Q: What does DFT-r2SCAN give for a neutral O vacancy in CaCu₂O₂ (#141) (O-rich)?
A: The defect formation energy is 4.03 eV.

Q: What does r²SCAN+rVV10 give for a neutral S vacancy in CuGaGeS4 (I-4) (S-rich)?
A: The defect formation energy is 2.25 eV.

Q: What does DFT-r2SCAN give for a neutral Mg vacancy in magnesium nitride (#206) (Mg-rich)?
A: The defect formation energy is 5.44 eV.

Q: What does r²SCANh give for a neutral N vacancy in Ti2GaN (P63/mmc) (N-rich)?
A: The defect formation energy is 5.12 eV.

Q: What does r²SCAN+rVV10 give for a neutral Sb vacancy in LaSbO4 (P21/c) (Sb-rich)?
A: The defect formation energy is 9.91 eV.

Q: What does DFT-r2SCAN give for a neutral O vacancy in RbScO₂ (#194) (O-rich)?
A: The defect formation energy is 7.10 eV.

Q: What does DFT-r2SCAN give for a neutral Zn vacancy in Zn₃InGaO₆ (#160) (Zn-rich)?
A: The defect formation energy is 6.42 eV.

Q: What does DFT-r2SCAN give for a neutral Ag vacancy in BaAg₂SnS₄ (#23) (Ag-rich)?
A: The defect formation energy is 0.21 eV.

Task: estimate the r²SCAN+rVV10 result for a neutral Te vacancy in TaTe₂Cl₆ (#2) (Te-rich).
Answer: defect formation energy 1.22 eV

Q: What does DFT-r2SCAN give for a neutral Ru vacancy in MgTaRu₂ (#225) (Ru-rich)?
A: The defect formation energy is 2.21 eV.

Q: What does DFT-r2SCAN give for a neutral O vacancy in perovskite samarium manganite (O-rich)?
A: The defect formation energy is 4.73 eV.

Q: What does DFT-r2SCAN give for a neutral O vacancy in NaHgAsO4 (Cmcm) (O-rich)?
A: The defect formation energy is 2.14 eV.

Q: What does DFT-r2SCAN give for a neutral Hf vacancy in Hf3GeO8 (I-42m) (Hf-rich)?
A: The defect formation energy is 16.20 eV.

Q: What does r²SCAN+rVV10 give for a neutral Sb vacancy in BiSbTe₃ (#10) (Sb-rich)?
A: The defect formation energy is 1.19 eV.

Task: estimate the DFT-r2SCAN result for a neutral N vacancy in HfTi2N2 (C2/m) (N-rich).
Answer: defect formation energy 3.76 eV

Task: estimate the DFT-r2SCAN result for a neutral Bi vacancy in BiAsS₃ (#33) (Bi-rich).
Answer: defect formation energy 2.45 eV